{"formula": "wurtzite CdSe", "sg": "P63mc", "case": "+3% uniaxial strain along [0001]", "xc": "optB88-vdW", "frequency of the lowest Γ-point optical mode (negative values denote imaginary frequencies) [cm^-1]": 26.66}
{"formula": "PtPdGeSi", "sg": "#11", "case": "+0.5% equibiaxial strain in (100)", "xc": "CHGNet 0.3.0 (machine-learned potential)", "strain energy per atom [meV per atom]": 0.166, "half-trace of the in-plane stress tensor (compression negative) [GPa]": 0.374}
{"formula": "Ga2SbCl", "sg": "#187", "case": "pressurized to 0.5 GPa", "xc": "rev-vdW-DF2", "unit-cell edge length a [Å]": 3.622, "lattice constant c [Å]": 19.34, "crystal density [g/cc]": 4.483, "mean nearest-neighbor separation [Å]": 2.614, "shortest Cl–neighbor distance in the first coordination shell [Å]": 2.639, "longest Cl bond length in the first coordination shell [Å]": 2.639}
{"formula": "NaIn2CrF6", "sg": "Fm-3m", "xc": "PBE+U", "total magnetic moment per atom [μB per atom]": 0.30}